DFT results

## InGaZnO4 in the amorphous phase, O atom (bonded to 1 Ga and 2 Zn; 2.54 Å from the defect) at interstitial H (charge +1; as a hydroxyl; nearest metals Ga at 2.3 Å, In at 2.6 Å, Ga at 2.6 Å, Zn at 2.7 Å and Ga at 2.9 Å)
LAK on r2SCAN geometries results
remark: such values missed their lab check; a learned potential made the glass
¹⁷O C_Q: 4.94 MHz

## amorphous In-Ga-Zn-O (In:Ga:Zn = 5:1:3), O atom (bonded to 3 In and 1 Zn; 3.40 Å from the defect) at interstitial H (charge -1; as H on metal; nearest metals In at 1.9 Å, In at 1.9 Å, In at 2.5 Å, In at 2.8 Å and Zn at 3.3 Å)
HSE06 on r2SCAN geometries results
remark: such values missed their lab check; a learned potential made the glass; usually not the lowest form at this charge
¹⁷O C_Q: -3.68 MHz

## amorphous In-Ga-Zn-O (In:Ga:Zn = 2:2:1), O atom (bonded to 2 In, 1 Ga and 1 Zn at 1.94 to 2.24 Å) (the 2nd highest in coupling of 3 such), pristine, quenched model 1
HSE06 on r2SCAN geometries results
remark: such values missed their lab check; a learned potential made the glass
¹⁷O C_Q: 1.89 MHz

## a-In-Zn-O (cation ratio In:Zn = 2:1), O atom (bonded to 4 In; 2.95 Å from the defect) at an O vacancy holding one H (charge -1; as H on metal; the missing O was bonded to 3 In; nearest metals In at 1.5 Å, In at 2.1 Å, In at 2.4 Å, Zn at 2.4 Å and In at 3.6 Å)
LAK on r2SCAN geometries results
remark: such values missed their lab check; a learned potential made the glass; it may ionize in a larger cell; metals trap two of the electrons, and in HSE06 such forms are almost never as stable as charge +1; includes a lasting rearrangement of the glass
¹⁷O C_Q: -1.97 MHz